We ran rev-vdW-DF2 on an ordered monolayer of the thiol C11H25NS (R-SH → RS* + ½ H2, R = 11-aminoundecyl) on bare Cu(111) surface (areal density 4.55 nm⁻², 1-molecule supercell) (remark: this kind of calculation missed its lab check; without the metal adatoms that real thiolates bind) and found that its monolayer thickness (from the uncoated surface's top atom to the molecules', not counting H) is 14.1 Å. We ran rev-vdW-DF2 on an ordered monolayer of the thiol C4H10S (R-SH → RS* + ½ H2, R = butyl) on bare Mo(110) surface (areal density 4.77 nm⁻², 1-molecule supercell) (remark: this kind of calculation missed its lab check) and found that its monolayer thickness (from the uncoated surface's top atom to the molecules', not counting H) is 6.4 Å. We ran rev-vdW-DF2 on an ordered monolayer of the aminosilane C6H17NSi (O-H* + R-SiMe2(NMe2) → O-SiMe2R* + HNMe2, R = ethyl) on hydroxylated α-Al2O3(0001), with 15.3 bridging OH per nm² (2.56 molecules per nm², 2 per cell) (remark: this kind of calculation missed its lab check) and found that its monolayer thickness (from the uncoated surface's top atom to the molecules', not counting H) is 4.2 Å. We ran rev-vdW-DF2 on an ordered monolayer of the alcohol C8H18O (R-OH → RO* + H*, R = octyl, H* on a surface anion) on unmodified HfO2(001) in the monoclinic phase (areal density 2.53 nm⁻², 2-molecule supercell) (remark: this kind of calculation missed its lab check) and found that its monolayer thickness (from the uncoated surface's top atom to the molecules', not counting H) is 5.9 Å. We ran rev-vdW-DF2 on an ordered monolayer of the thiol C11H22S (R-SH → RS* + ½ H2, R = undec-10-enyl) on bare W(110) surface (areal density 4.72 nm⁻², 1-molecule supercell) (remark: this kind of calculation missed its lab check) and found that its monolayer thickness (from the uncoated surface's top atom to the molecules', not counting H) is 13.6 Å. When an ordered monolayer of the carboxylic acid C19H38O2 (R-COOH → RCOO* + H*, R = octadecyl, H* on a surface anion) on unmodified WO3(001) in the monoclinic phase (areal density 1.84 nm⁻², 1-molecule supercell) is calculated with rev-vdW-DF2 (remark: this kind of calculation missed its lab check; protons moved, so the layer isn't quite the equation's product), the monolayer thickness (from the uncoated surface's top atom to the molecules', not counting H) is 8.3 Å. We ran rev-vdW-DF2 on an ordered monolayer of the sulfonic acid C8H18O3S (R-SO3H → RSO3* + H*, R = octyl, H* on a surface anion) on bare Cu2O(111) (4.84 molecules per nm², 3 per cell) (remark: this kind of calculation missed its lab check; a non-stoichiometric surface may be more stable; not every molecule is bonded to the surface; protons moved, so the layer isn't quite the equation's product; includes a rearrangement of the surface) and found that its monolayer thickness (from the uncoated surface's top atom to the molecules', not counting H) is 12.3 Å. We ran rev-vdW-DF2 on an ordered monolayer of the thiol C11H24OS (R-SH → RS* + ½ H2, R = 11-hydroxyundecyl) on bare Co(0001) surface (areal density 4.76 nm⁻², 1-molecule supercell) (remark: this kind of calculation missed its lab check) and found that its monolayer thickness (from the uncoated surface's top atom to the molecules', not counting H) is 13.8 Å.